Calculations on Cu₄P₃Se₄ (P-1) with DFT (r2SCAN) yield a Se rms displacement from equilibrium along a, ⟨u_a²⟩^(1/2), at 298 K of 0.110 Å, a root mean square displacement (RMSD) of Se along the crystallographic b axis at 298 K of 0.102 Å and a √⟨u_c²⟩ of Se at 298 K of 0.108 Å. Calculations on the palladium telluride Pd₁₃Te₃ (Fd-3m) with DFT (r2SCAN) yield a mean on-site interatomic force constant (IFC) for Pd of 93 N/m and a mean on-site interatomic force constant (IFC) for Te of 127 N/m.